an O vacancy near the a-HfO2/monolayer-MoS2 interface (at a depth of 1.1 Å in amorphous HfO2 from interface 1) was studied in r²SCAN+rVV10 (remark: one site in one model; one charge is only metastable; the defect moves or rebonds away from this site; a lower structure may be missing; the same calculation in HSE06 missed its lab check), where its E(+2/0) − E_v, 1L-MoS2 equals 2.67 eV.

an S vacancy near the interface of amorphous SiO2 on monolayer MoS2 (1.5 Å into the monolayer MoS2 from interface 2, at a site bonded to 3 Mo) was studied in HSE06+D3(BJ) (remark: one site in one model; the defect moves or rebonds away from this site; not converged with the cell's size; this method missed its lab check), where its E(+1/0) − E_v, 1L-MoS2 equals 0.19 eV, its transition level below conduction band of monolayer MoS2 (+1/0) equals 1.93 eV, its E(+1/0) − E_V, with E_V of amorphous SiO2 equals 2.97 eV and its trap depth below the conduction band of amorphous SiO2, +1/0 transition equals 4.51 eV.

the sulfur vacancy (V_S) close to the interface of single-layer MoS2 with h-BN (1.5 Å into monolayer MoS2 from interface 2, site bonded to 3 Mo) was studied in TASK (remark: one site in one model; one charge is only metastable; includes a wider rearrangement of the stack; not converged with the cell's size; the same calculation in HSE06 missed its lab check), where its E(+1/0) − E_v, 1L-MoS2 equals -0.11 eV.